Computed values

With hybrid DFT (HSE06), we obtain for TaMnPt6 (No. 123) a calculated energy band gap of 0.0 eV.
Calculations on RuAl4Ni5 (No. 156) with PBEsol+SOC yield a calculated energy band gap of 0.0 eV.